Computed values

1. LiCeYS4 (Imma): r2SCAN+rVV10 shifted to the HSE06 gap refractive index n (λ → ∞) 2.37, optical permittivity ε_opt 5.61, refractive index at a wavelength of 589 nm 2.63, long-wavelength refractive-index anisotropy 0.100, optical anisotropy Δn (589 nm) 0.154, energy at which direct absorption first reaches 1 per micrometre 2.45 eV